compound, system, method, remark, result
H-terminated Si(110) (apart from the reaction site), "gain peak (mostly the Ge-H stretch of GeH bonded to Ge and two Si) in the infrared difference spectrum (after less before, reacting groups only, field normal to the surface, 20 cm-1 line width) of the step AsH3(g) → AsH2* + H* (at two bonded surface atoms (bare Ge and bare Ge)), cell covering 1.3 square nanometres", r2SCAN+rVV10, the product may have lower forms, harmonic wavenumber 2060 cm⁻¹
amorphous SiO₂ slab bearing 4.1 OH per square nanometer of surface, "band of the umbrella of CH3 bonded to N (2 modes per cell) at the reacting site before the step O-H* + (O)2Hf(C5H5)(NMe2)* → (O)3Hf(C5H5)* + HNMe2 (earlier: HfCp(NMe2)3 binds at O-H and loses NMe2 as HNMe2, then the grafted group loses NMe2 as HNMe2 to another O-H), cell covering 1.5 square nanometres", rev-vdW-DF2, "such values missed their lab check in r2SCAN+rVV10; one small patch, and a learned potential made the glass", intensity-weighted band center in the harmonic approximation 1404 cm⁻¹